Within r²SCAN, Mg₄VPt₅ in P4/mmm is found to have an electrons per atom (filled shells, V 3d) of 3.8, a band centre from the Fermi level (filled shells, V 3d) of -1.95 eV, an electrons per atom (filled shells, Pt 5d) of 9.3 and a band centre from the Fermi level (filled shells, Pt 5d) of -3.49 eV. BaFeMo₂O₈ in C2/m was studied in r2SCAN+U, where its mean Bader basin volume (Ba) equals 24.7 Å³, its mean Bader basin volume (Fe) equals 9.2 Å³, its mean Bader basin volume (Mo) equals 11.3 Å³ and its mean Bader basin volume (O) equals 17.7 Å³.